First-principles data

Within r²SCAN+rVV10, a free-standing (010) film of 6 cation layers cut from antipolar orthorhombic (Pbca) HfO2 (indexed on a 10.0 × 5.2 × 5.0 Å cell, at +1.5% biaxial strain, bare) (remark: not checked against measurements) is found to have an effective coordination number (ECoN) of cation layer 1, counted from the surface (average of the two surfaces) of 5.0, an effective coordination number (ECoN) of cation layer 2, counted from the surface (average of the two surfaces) of 6.5 and an effective coordination number (ECoN) of cation layer 3, counted from the surface (average of the two surfaces) of 6.7. Within r²SCAN+rVV10, a free-standing ZrO2 slab (parent phase: polar orthorhombic Pca21, orientation: (011), cation layers: 8) (biaxially strained by +1.5%, bare surfaces, polar axis [001], surface polarity assigned as cut) (remark: not checked against measurements; the film left that phase as it relaxed, and what it became depends on the search) is found to have an effective coordination number in cation layer 1, counted from the positively polarized surface of 5.5, an effective coordination number in cation layer 2, counted from the positively polarized surface of 6.4, an effective coordination number in cation layer 3, counted from the positively polarized surface of 6.1, an effective coordination number in cation layer 4, counted from the positively polarized surface of 6.2, an effective coordination number in cation layer 5, counted from the positively polarized surface of 6.2 and an effective coordination number in cation layer 6, counted from the positively polarized surface of 6.1. a vacuum-separated Hf0.5Zr0.5O2 (101) slab containing 5 cation planes and constructed from the tetragonal structure (space group P42/nmc) (4 HF adsorbed on each side of the slab per 45 Å² cell, Hf and Zr on alternating planes, indexed to a 3.6 × 3.6 × 5.2 Å bulk cell) was studied in r²SCAN+rVV10 (remark: not checked against measurements; it may have no barrier to the lower form; sensitive to the arrangement of H; only metastable), where its effective coordination number CN_eff for cation plane 1, starting from the termination with the higher vacuum level equals 6.0, its effective coordination number CN_eff for cation plane 2, starting from the termination with the higher vacuum level equals 6.6, its effective coordination number CN_eff for cation plane 3, starting from the termination with the higher vacuum level equals 6.6, its effective coordination number CN_eff for cation plane 4, starting from the termination with the higher vacuum level equals 6.6 and its effective coordination number CN_eff for cation plane 5, starting from the termination with the higher vacuum level equals 6.0.